[r2SCAN meta-GGA] niobium(III) nitride (P-6m2), oxygen trapped by the niobium vacancy, O uptake from H2O with H2 evolution, at a site bordered by 2 Nb and 4 N, counting the cost of creating the vacancy by moving one Nb to its elemental phase (remark: not checked against measurements): solution energy E_sol excluding zero-point energy = 5.50 eV, dissolution energy including zero-point vibrational energy = 5.30 eV
[DFT (PBEsol)] W (Im-3m), step along [01-1] (that of faces tilted towards (111)) on the (211) surface, unreconstructed, one layer high, from the vicinal (322) surface with terraces 9.1 Å wide, mean over the W atoms with 8 neighbours within 3.28 Å: z − z_bulk (z along the outward normal of the vicinal surface) = -0.17 Å, mean signed deviation of bond lengths from their bulk values = -3.0 %, εd − EF (occupied states only) = -2.27 eV
[r2SCAN molecular dynamics] bare Ru(10-10) slab, recoil ejection of Ru from the surface, initial kinetic energy 11.24 eV on the highest Ru atom (Ru-Ru bonds to the surface: 8), velocity 25° from the outward normal at a random open azimuth, 0.92 nm² cell, 0 K, one trajectory: normal translational energy En of Ru at time 128.13 fs = 1.31 eV, normal translational energy En of Ru at time 162.59 fs = 0.91 eV, normal translational energy En of Ru at time 201.72 fs = 0.69 eV
[PBEsol on HSE06 geometries] zinc blende SiGe (F-43m), pair made of a hydrogen interstitial and tin replacing germanium, an ordered alloy, charge 0, spin 1/2, about C3v symmetry, nucleus: Si with 3 Ge at 2.39 to 2.40 Å and 1 Sn at 2.55 Å, 2.55 Å from the atom with the most spin, mean of 3 alike (remark: this charge is never the stable one; sensitive to the k-mesh; rough, as it's sensitive to the k-mesh; the isotropic part lacks core polarization): Fermi-contact hyperfine coupling a for silicon-29 = -2.77 MHz, ²⁹Si anisotropic hyperfine parameter b (with A∥ = a + 2b) = -2.50 MHz
[optB88-vdW//rev-vdW-DF2] the reaction (EtCp)* → cyclo[C(CHCH3)CHCHCHCH]* + H* on Al-terminated Ni2Al3(10-11) (remark: not checked against measurements): energy change of the surface reaction, each species adsorbed on its own = -0.30 eV
[optB88-vdW//rev-vdW-DF2] TaBr* → Ta* + Br* on Si-terminated TaSi2(10-12) with 3.9 Cl/nm² precoverage, slab area 1.53 × 10⁻¹⁴ cm² per cell (remark: the same calculation in rev-vdW-DF2 missed its lab check on clean surfaces' barriers; an adsorbed state may be short-lived; only an estimate, as no saddle converged): activation barrier for the back reaction starting from separately adsorbed products = 0.54 eV
[PBE0-D3(BJ)/SMD//B3LYP-D4] HF2⁻-induced splitting of Zr(OH)3-OZr(OH)3 (ZrO2 model cluster) at its Zr–O bond under aqueous conditions, 2 additional explicit water molecules, 1 M etchant, pathway in which the metal first binds the incoming group (remark: this method missed its lab check; includes the metal's uptake of water; the metal may hold too few waters; forms with a further bridge, which can be much lower, were left out): Gibbs energy ΔG at 25 °C of the third intermediate referenced to the separated reactants (uncleaved bond, new ligand other than water at the metal centre) = -115.3 kJ/mol, ΔG(TS4) vs. separated reactants (Zr–O cleavage, 25 °C) = -63.1 kJ/mol, G_rel of the product complex (25 °C, reference: infinitely separated reactants) = -76.9 kJ/mol
[DD-r2SCAN] α-quartz silicon(IV) oxide, pair made of a native oxygen interstitial and phosphorus replacing silicon, net magnetization 1 μB (q = 0), 0 μB (q = -1), metastable geometry for q = -1 (remark: such values missed their lab check): vertical emission energy for radiative electron capture at charge state 0 = 3.20 eV, vertical electron photoionization energy of the defect in charge state -1 = 6.69 eV, Eem for hole capture at q = -1 (vertical, if radiative) = 3.89 eV, vertical absorption energy for exciting a valence band electron to the defect at charge 0 = 7.38 eV
[ωB97M-V//ωB97X-D3(BJ)] gas-phase dissociation NbCl5(NMe3)⁺ (in loosely held pieces) → NbCl4(NMe3) + Cl⁺ (remark: not checked against measurements): reaction energy for dissociation at 0 K = 7.27 eV
[DFT (PBEsol)] rhenium cluster containing 6 atoms, supported on tantalum(110), lowest-energy geometry found, no chemical reaction with the support (remark: the same calculation in r2SCAN+rVV10 missed its lab check): binding energy per atom relative to isolated adatoms (positive = bound) = 0.40 eV, reaction energy for cluster(N) → cluster(N−1) + isolated adatom, all adsorbed = 0.88 eV, energy per atom relative to the bulk metal = 0.77 eV, binding energy per atom relative to free atoms (positive = bound) = 8.01 eV, ΔE of fission into supported clusters of size 4 and 2 = 1.43 eV, ΔE of fission into supported clusters of size 3 and 3 = 1.54 eV
[DFT (PBEsol)] 4-atom Sn cluster on clean Ge(100), p(2×2) asymmetric-dimer reconstruction, lowest-energy geometry found, no chemical reaction with the support (remark: the same calculation in r2SCAN+rVV10 missed its lab check; the flat form isn't level): binding energy per atom relative to isolated adatoms (positive = bound) = 0.39 eV, reaction energy for cluster(N) → cluster(N−1) + isolated adatom, all adsorbed = 0.42 eV, ΔE of fission into supported clusters of size 2 and 2 = 0.11 eV
[LC-ωPBE-D3(BJ)/SMD//B3LYP-D4] aqueous reaction SiH(OH)2-NHSiH3 + HF + H3PO4 (Si–N cleavage, silicon nitride cluster model), 3 additional explicit water molecules, 1 M preassociated etchant, associative pathway (remark: this method missed its lab check): relative Gibbs energy of the pre-reactive complex (25 °C, separated reactants as zero) = 15.6 kJ/mol, relative Gibbs free energy of TS1 (Si-F bond forming and 2 H transfers, 25 °C, separated reactants set to zero) = 38.4 kJ/mol, G(adduct intermediate) − G(separated reactants) at 25 °C = -17.8 kJ/mol, G_rel of the product complex (25 °C, reference: infinitely separated reactants) = -51.1 kJ/mol
[r2SCAN meta-GGA] ditantalum silicide (I4/mcm), free-standing (100) slab, 1.03 nm thick,, conduction along [001] at 300 K, 10 layers of atoms, each face ending in silicon (remark: not checked against measurements): ballistic Landauer conductance per unit width at μ − EF = -0.2 eV = 7.46 G₀/nm, ballistic Landauer conductance per unit width at μ − EF = -0.1 eV = 7.73 G₀/nm, ballistic Landauer conductance per unit width at μ − EF = +0.1 eV = 6.84 G₀/nm, ballistic Landauer conductance per unit width at μ − EF = +0.2 eV = 7.14 G₀/nm
[LAK on r2SCAN geometries] amorphous indium-zinc oxide (1:2 In:Zn), Zn atom (with a share of the trapped electrons; neighbours O at 1.90, 1.93, 1.96 and 2.20 Å; nearest metal Zn at 2.92 Å; 2.23 Å from the defect) at an O vacancy (charge 0; the missing O was bonded to 2 In and 2 Zn; nearest metals Zn at 2.1 Å, Zn at 2.2 Å, In at 2.3 Å, In at 2.6 Å and Zn at 3.3 Å) (remark: such values missed their lab check; a learned potential made the glass): ⁶⁷Zn C_Q = 33.1 MHz, quadrupolar asymmetry parameter ηQ = 0.25
[PBEsol on HSE06 geometries] 4H-SiC (P63mc), vanadium (V, which isn't a vacancy) on Si's site, 4H polytype, charge -1, spin 1, on the quasi-cubic site of Si, about C3v symmetry, nucleus: C with 3 Si at 1.84 to 1.85 Å and 1 V at 2.03 Å, 2.03 Å from the atom with the most spin, mean of 3 alike: isotropic HFCC for ¹³C = -10.9 MHz, anisotropic ¹³C HFC A_aniso (A∥ = A_iso + 2A_aniso) = 0.30 MHz, integrated spin magnetization in the atom's Voronoi volume = 0.010 electrons
[HSE06 hybrid DFT] polar orthorhombic (Pca21) HfO2 with Sc on 12.5% of the cation sites and W on 6.25% of the cation sites, stress-free, one quasi-random Hf26Sc4W2O64 cell (remark: not checked against measurements): a-axis lattice constant = 5.254 Å, cell parameter b = 5.019 Å, unit-cell parameter c = 5.053 Å
[DFT (PBEsol)] monoclinic HfO2 (011) twin boundary, Zr on Hf site, charge 0e, solute coverage 1/1.13 nm⁻² (remark: not checked against measurements; the cut leaves faces that lie above the crystal's plain ones): effect of solute on work of separation, per solute atom, Rice-Wang (positive = cohesion-enhancing, negative = embrittling), ground-state solute site on either fracture surface = -0.12 eV
[finite-field PBEsol] Si(001)-(2×1) surface terminated with hydrogen except at the reaction site, those unreacted Si-H bonds that were held in place (14 per cell) around the step Cl* + H* → HCl(g) (with one atom from each of two neighbouring top atoms that aren't dimerised (SiH-Cl and SiH-H); each site atom also has an outer H), computational cell 2.4 nm² in area (remark: not checked against measurements; the product may have lower forms; each bond is taken as a local mode): ΣI_IR of their stretches (after the step, E ∥ surface normal) = 188 km/mol
[r2SCAN+rVV10] 0.5 ML O(3-fold hollow)/Mo(110)-(2×1), Ti atom (bonded to 4 N, and to 2 O of the surface) of intact adsorbed Ti(NMe2)4, areal coverage of 0.89 per square nanometer (remark: at best metastable, as a reacted form is lower): shortest Ti–N bond length = 1.92 Å, longest Ti-N bond distance = 2.25 Å, length of the shortest bond from titanium to surface oxygen = 2.07 Å, longest adsorbate–surface Ti–O bond = 2.30 Å, height above the topmost non-hydrogen atom of the adsorbate-free surface = 1.8 Å
[r2SCAN on r2SCAN+rVV10 geometries] bare β-Ga2O3 (010) surface, reacted SiMe3Cl (split into C3H9Si (on O) and Cl (on Ga)), areal coverage of 0.73 per square nanometer (remark: the surface is metastable, as it has a lower form; other products may be lower): change in vacuum level on adsorption (after minus before) = -0.64 eV
[PBE0-D3(BJ)//ωB97X-D3(BJ)] pre-abstraction complex for Ga(C2H5)3 + NH2 → Ga(CH3CH)(C2H5)2 + NH3 (gas phase), spin multiplicity 2 (remark: not checked against measurements): enthalpy relative to the separated reactants at 298 K = -120.4 kJ/mol
[PBEsol on r2SCAN+rVV10 geometries] freestanding anatase (I41/amd) TiO2 (101) slab with 6 cation layers, dopants in the second cation layer: 1 Hf for Ti in a bare 2×1 cell of 39 Å² (remark: the same calculation in r2SCAN+rVV10 missed its lab check): segregation energy from the film's middle (negative if favorable) = -0.042 eV per Hf
[r2SCAN meta-GGA] tantalum(III) nitride (P-6m2), free-standing (0001) slab, 3.03 nm thick,, conduction along [11-20] at 300 K, decomposed by atomic-sphere projection, 21 layers of atoms, each face ending in tantalum (remark: magnetic here, unlike the bulk, perhaps spuriously; functionals differ widely on its moments; another spin state competes): G_surf/G_total (ballistic, surface states having over 75% of their weight within 5 Å of the surface) = 87 %
[LAK on r2SCAN geometries] amorphous In2O3 (a-In2O3), O atom (bonded to 4 In at 2.10 to 2.39 Å), undefected host, quenched structure no. 5 (remark: such values missed their lab check; a learned potential made the glass): ¹⁷O NMR quadrupolar coupling parameter C_Q = 2.01 MHz